Calculated properties

At the r2SCAN+rVV10 level, polar Pca2₁ Hf0.5Zr0.5O2 containing Gd on 6.25% of cation sites together with compensating O-site vacancies on 1.56% of O sites ((001) film with ε_xx = ε_yy = +2% in the film plane, one quasirandom Hf15Zr15Gd2O63 supercell, monodomain, index 1 for the long axis, index 3 for the polarization direction relative to fluorite) (remark: not checked against measurements) shows an elastic stiffness C44 of 81 GPa, an elastic stiffness C55 of 63 GPa and an elastic stiffness C66 of 96 GPa. At the transition-state theory with Eckart tunneling on ωB97M-V//ωB97X-D3(BJ) level, the gas-phase reaction Si(OCH3)3(CH2CH2CH3) + cyclo[OSiH2OSiH2] → Si(OCH3)2(CH2CH2CH3)(OSiH2OSiH2OCH3) (second reactant: a molecular model of a siloxane ring of two Si; surface modeled: silica) (remark: not checked against measurements; overstated, as the saddle lies below the reactants) shows a base-10 logarithm of the limiting high-pressure rate constant k_∞ in cm³ molecule⁻¹ s⁻¹ at 100 °C of -16.1, a base-10 logarithm of the limiting high-pressure rate constant k_∞ in cm³ molecule⁻¹ s⁻¹ at 200 °C of -16.1, a base-10 logarithm of the limiting high-pressure rate constant k_∞ in cm³ molecule⁻¹ s⁻¹ at 300 °C of -16.1 and a base-10 logarithm of the limiting high-pressure rate constant k_∞ in cm³ molecule⁻¹ s⁻¹ at 400 °C of -16.1. At the transition-state theory on rev-vdW-DF2//r2SCAN+rVV10 level, the reaction Zn(CH3)2(g) → ZnCH3* + CH3* (dissociative adsorption; ZnCH3 goes to the As atom and CH3 to the Ga atom) at two bonded surface atoms (bare Ga and bare As) on adsorbate-free GaAs(110) (cell cross-section 1.35 nm² parallel to the surface) (remark: r2SCAN+rVV10 missed its lab check on barriers; a barrierless path may exist; a lower path may exist) shows a decadic logarithm of the rate per available site in 1/s, from the gas phase over the barrier, at 1 Torr and 400 °C of 2.7, a decadic logarithm of the rate per available site in 1/s, from the gas phase over the barrier, at 1 Torr and 550 °C of 2.5, a decadic logarithm of the rate per available site in 1/s, from the gas phase over the barrier, at 1 Torr and 700 °C of 2.5, a log10(k/s⁻¹) from the adsorbed state at 400 °C of 11.8, a log10(k/s⁻¹) from the adsorbed state at 550 °C of 11.9 and a log10(k/s⁻¹) from the adsorbed state at 700 °C of 11.9. According to r2SCAN, Ni at the Σ11 (113)[1-10] symmetric tilt grain boundary in fcc Cu (substituting for Cu, 1.18 solute atoms per nm²) (remark: the solute's site lies off the boundary plane) has a shortest Ni-Cu contact of 2.49 Å, a q_Bader(Ni solute) of -0.08 e and a segregation-induced normal expansion of the grain boundary, relative to the undecorated boundary of -0.01 Å. According to LDA on r2SCAN+rVV10 geometries, a free-standing (211) film of 5 cation layers cut from antipolar orthorhombic (Pbca) HfO2 (indexed on a 10.0 × 5.2 × 5.0 Å cell, bare) (remark: not checked against measurements) has a specific surface energy (mean of both faces) of 1.55 J/m^2, an energy with respect to the bulk monoclinic (P21/c) phase of 461.1 meV per cation, a bulk energy of the parent phase with respect to monoclinic P21/c bulk of 28.9 meV per cation and an absolute vacuum-level difference between the two surfaces of 0.00 eV. At the transition-state theory on rev-vdW-DF2//r2SCAN+rVV10 level, bis(ethylcyclopentadienyl)ruthenium adsorbed on a full inhibitor layer of hexanethiol (bound by HexSH → C6H13S* + ½ H2; 5.6 per nm²), less one molecule per cell, on bare TiN(100) (1.78 nm² cell, gas at 10 Pa) (remark: not checked against measurements; with estimated vibrations) shows a log10 θ_eq of the intact molecule at 250 °C, neglecting reactions of -9.9. At the r2SCAN+rVV10 level, Sn ad-cluster of 4 atoms on Ta(110) (most stable flat-lying geometry) shows a minimum Sn–Sn distance within the cluster of 3.01 Å, a minimum distance to surface Ta atoms of 2.84 Å, a sum of the Bader charges of the cluster atoms of -1.04 e, a cluster-projected net spin moment, Hirshfeld scheme of 0.0 μ_B and an adhesion energy from a single-point free-cluster reference at the supported geometry (positive if bound) of 10.79 eV. At the r2SCAN level, an O atom (bonded to 2 Ga and 1 Zn; 2.51 Å from the defect) at an O vacancy holding two H (charge 0; as two H on metals; the missing O was bonded to 3 In and 1 Ga; nearest metals Ga at 1.7 Å, In at 2.1 Å, In at 2.3 Å, In at 2.6 Å and Zn at 3.4 Å) in non-crystalline InGaZnO4 (remark: not checked against measurements; a learned potential made the glass; with the core hole its sign may differ) shows an O 1s XPS binding energy shift (initial-state approximation) referenced to the mean of all O sites in the defect-free film of 0.29 eV and an initial-state O 1s core-level binding energy shift relative to the same atom in the defect-free structure of -0.22 eV. According to r2SCAN+rVV10, scandium-doped AlN, hexagonal BN-like polymorph with planarity enforced, 16.7% cation-site doping (in-plane lattice fixed to that of wurtzite (0001) at +2% biaxial strain, one Al40Sc8N48 special quasirandom structure) (remark: not checked against measurements) has an a-axis lattice constant of 3.244 Å and a lattice parameter c of 4.351 Å. At the r2SCAN level, a La dopant on a Si site in 4H-carborundum (at the 2a Wyckoff position with 4 C nearest neighbours, average distance 1.88 Å) (remark: the spin is unsure) shows an unpaired-spin count for q = +2 of 3, an unpaired-spin count for q = 0 of 1, an unpaired-spin count for q = -1 of 0.0, a La site-projected magnetic moment inside the PAW augmentation sphere, defect charge +2 of 0.37 μ_B and a La site-projected magnetic moment inside the PAW augmentation sphere, defect charge 0 of 0.13 μ_B. At the ωB97X-D3(BJ) level, gaseous SnH(SiH3)⁻ (doublet, anion of: hydrido(silyl)tin) shows a Sn partial atomic charge (Hirshfeld) of -0.43 e, a Hirshfeld charge q of the H atom bonded only to the central Sn of -0.18 e, a Hirshfeld charge on SiH3 of -0.39 e, a Hirshfeld spin population on the Sn atom of 0.85, an unpaired spin population on the terminal H of the central Sn from Hirshfeld analysis of 0.02 and a Hirshfeld spin population on the SiH₃ ligand of 0.13. At the binary-encounter-Bethe (BEB) theory on Hartree-Fock orbitals with an ωB97M-V threshold level, gaseous AlMe (name: methylaluminium) (remark: not checked against measurements) shows an electron-impact total ionization cross section (TICS) at 50 eV of 7.21 Å², an electron-impact total ionization cross section (TICS) at 70 eV of 7.06 Å², an electron-impact total ionization cross section (TICS) at 100 eV of 6.45 Å², an electron-impact total ionization cross section (TICS) at 200 eV of 4.69 Å², an electron-impact total ionization cross section (TICS) at 500 eV of 2.58 Å² and an electron-impact total ionization cross section (TICS) at 1000 eV of 1.52 Å². At the RPBE on rescaled rev-vdW-DF2 geometries level, outward nitrogen transport at the (111)-oriented platinum surface (2.1 at./nm² of N, subsurface-to-surface migration between the most stable sites, starting depth up to 2.15 Å) shows an E_a (overall, without ZPE) of 0.14 eV. At the ωB97M-V//ωB97X-D3(BJ) level, the vapor-phase ligand metathesis of NbF5 with SiCl4 giving NbClF4 and SiCl3F (remark: not checked against measurements) shows a molar reaction enthalpy Δ_rH at T = 298 K of -20.5 kJ mol⁻¹, a reaction Gibbs free energy (T = 100 °C, p = 1 bar) of -27.7 kJ mol⁻¹, a reaction Gibbs free energy (T = 200 °C, p = 1 bar) of -29.5 kJ mol⁻¹, a reaction Gibbs free energy (T = 300 °C, p = 1 bar) of -31.3 kJ mol⁻¹ and a reaction Gibbs free energy (T = 400 °C, p = 1 bar) of -33.1 kJ mol⁻¹. At the scalar-relativistic r2SCAN level, the Ti + Cs system (two neutral atoms in free space) (lowest-energy electronic state found) shows an E(next) − E(lowest) for the electron configurations found at R = 1.5 Å of 0.04 eV, an E(next) − E(lowest) for the electron configurations found at R = 1.6 Å of 0.24 eV, an E(next) − E(lowest) for the electron configurations found at R = 1.8 Å of 0.43 eV, an E(next) − E(lowest) for the electron configurations found at R = 2 Å of 0.43 eV, an E(next) − E(lowest) for the electron configurations found at R = 2.2 Å of 0.20 eV and an E(next) − E(lowest) for the electron configurations found at R = 2.4 Å of 0.11 eV. At the PBE0-D3(BJ)//ωB97X-D3(BJ) level, the gas-phase dissociation TiCp(OMe)2 → TiCp(OMe) + OCH3 (remark: not checked against measurements) shows a bond dissociation energy (BDE) at 0 K of 4.24 eV.